compound, space group, case, theory, remark, result
Fr3As (0001) surface, P6_3/mmc, 17.0 Å slab, r2SCAN+D3(BJ)+SOC, doubtful, work function 1.6 eV
Ti2WB2, P4/mbm, "(100) surface, 6.0 Å film", r2SCAN, -, mean nearest-neighbour (NN) spacing 2.072 Å; slab thickness d between the centres of the outermost atoms 4.895 Å; shortest nearest-neighbor distance 1.739 Å